DFT results

## SrRhSn (P4/nmm)
HISS results
average volume per atom: 25.6 A^3/atom

## NaHgPS₄ (I4̄)
r2SCAN+SOC results
average volume per atom: 26.7 A^3/atom

## Ge₃SeTe₂ (P3m1)
DFT (r2SCAN) results
average volume per atom: 26.5 A^3/atom

## GeSi₃ (Cmcm), -1.5% biaxial strain in the (001) plane
GFN1-xTB (tight binding) results
average volume per atom: 22.1 A^3/atom